Calculated properties

DFT (PBEsol) run on 8-formula-unit SrZrO3 perovskite supercell with 6 Sn substituted for Zr, single SQS cell, stress σ = 0, SG P21/m, pseudocubic setting with a ≤ b ≤ c (remark: the same calculation in r2SCAN+rVV10 missed its lab check) finished: soft-mode frequency (E ∥ a) = 146 cm^-1, soft-mode frequency (E ∥ b) = 117 cm^-1, frequency of the soft mode polarized along c = 146 cm^-1, soft-mode fraction of the ionic dielectric constant along a = 0.17, soft-mode dielectric strength normalised to the sum over all polar phonons (E ∥ b) = 0.12, soft-mode dielectric strength normalised to the sum over all polar phonons (E ∥ c) = 0.11
DFT (PBEsol) run on 8-formula-unit SrZrO3 perovskite supercell with 1 Si substituted for Zr, equilibrium R-3 lattice, pseudocubic axes a, b, c from shortest to longest (remark: the same calculation in r2SCAN+rVV10 missed its lab check) finished: soft-mode frequency (E ∥ a) = 57 cm^-1, soft-mode frequency (E ∥ b) = 57 cm^-1, frequency of the soft mode polarized along c = 57 cm^-1, soft-mode fraction of the ionic dielectric constant along a = 0.10, soft-mode dielectric strength normalised to the sum over all polar phonons (E ∥ b) = 0.10, soft-mode dielectric strength normalised to the sum over all polar phonons (E ∥ c) = 0.10
DFT-LDA run on (Bi, Sc) co-substituted perovskite BaTiO3 (1 Bi on Ba sites and 1 Sc on Ti sites per 8 formula units), single SQS cell, stress σ = 0, SG R3m, pseudocubic setting with a ≤ b ≤ c (remark: the same calculation in r2SCAN+rVV10 missed its lab check; the cell is polar, so this may be a frozen ferroelectric's response) finished: soft-mode frequency (E ∥ a) = 37 cm^-1, soft-mode frequency (E ∥ b) = 37 cm^-1, frequency of the soft mode polarized along c = 37 cm^-1, soft-mode fraction of the ionic dielectric constant along a = 0.35, soft-mode dielectric strength normalised to the sum over all polar phonons (E ∥ b) = 0.35, soft-mode dielectric strength normalised to the sum over all polar phonons (E ∥ c) = 0.35
DFT (PBEsol) run on KNbO3 crystallized in a perovskite lattice, (110) film, 0% epitaxial strain, R3m structure, pseudocubic cell with a ≤ b (remark: the same calculation in r2SCAN+rVV10 missed its lab check; the cell is polar, so this may be a frozen ferroelectric's response; one mode may be slightly unstable; r2SCAN+rVV10 missed a lab check of how strain shifts anatase's soft mode) finished: soft-mode frequency (E ∥ a) = 205 cm^-1, soft-mode frequency (E ∥ b) = 205 cm^-1, frequency of the soft mode polarized along c = 204 cm^-1, soft-mode fraction of the ionic dielectric constant along a = 0.71, soft-mode dielectric strength normalised to the sum over all polar phonons (E ∥ b) = 0.71, soft-mode dielectric strength normalised to the sum over all polar phonons (E ∥ c) = 0.74
DFT (PBEsol) run on (Ca, Zr) co-substituted perovskite BaTiO3 (2 Ca on Ba sites and 2 Zr on Ti sites per 8 formula units), single SQS realization, lattice and atoms fully relaxed at zero pressure, Cm, axes apc ≤ bpc ≤ cpc (remark: the same calculation in r2SCAN+rVV10 missed its lab check; the cell is polar, so this may be a frozen ferroelectric's response; its symmetry isn't settled) finished: soft-mode frequency (E ∥ a) = 137 cm^-1, soft-mode frequency (E ∥ b) = 137 cm^-1, frequency of the soft mode polarized along c = 144 cm^-1, soft-mode fraction of the ionic dielectric constant along a = 0.12, soft-mode dielectric strength normalised to the sum over all polar phonons (E ∥ b) = 0.12, soft-mode dielectric strength normalised to the sum over all polar phonons (E ∥ c) = 0.13